Computed values

crystal  case  theory  remark  core-level Hf 4f7/2 binding-energy shift (relative to Hf bonded to 3 N and 5 C in gaseous HfCp(NMe2)3) [eV]
clean (-111)-oriented monoclinic HfO2 surface  Hf atom (in C9H17HfN2; bonded to 2 N and 5 C, and to 3 O of the surface) of the adsorbed product of the step HfCp(NMe2)3 → Hf(C5H5)(NMe2)2* + NMe2*, surface coverage 0.76 nm⁻²  PBEsol ΔSCF on r2SCAN+rVV10 geometries  not checked against measurements; the product may have lower forms; less sure for a transition metal in a compound  1.19